rutile SnO2 (No. 136), cobalt at the tin position (Co_{Sn}), charge +1, spin 1, about C2v symmetry, nucleus: Sn with 6 O at 2.03 to 2.28 Å, 3.92 Å from the atom with the most spin, mean of 2 alike by r²SCAN on HSE06 geometries (remark: the ground state is unsure; the isotropic part lacks core polarization) → isotropic ¹¹⁹Sn hyperfine coupling constant A_iso 46.0 MHz, ¹¹⁹Sn dipolar hyperfine coupling T (A∥ = a_iso + 2T) 2.37 MHz